Simulation summary

Crystal & Space group & Method & Remark & Alloy formation enthalpy from the C2/m parent compounds Cd2Sn3O8 and Zn2Sn3O8 [meV/atom] \\
\hline
ZnCdSn3O8 & Cm, monoclinic & HISS & doubtful: the cell and its end members may not have kept one structure & 9.398 \\